Simulation summary

ωB97M-V/SMD//B3LYP-D4 with no outer waters gives [Ni(HSO4)(H2O)5]⁺(aq) (octahedral, triplet, ligand bound by 1 sulfuryl O, protonated at sulfuryl O; ligand, in any protonation state: sulfate) a Wiberg bond order from Ni to the ligand's sulfuryl O of 0.17, a minimum Ni–water Wiberg bond order of 0.15 and a highest Wiberg bond index (WBI) between Ni and a coordinated water molecule of 0.18.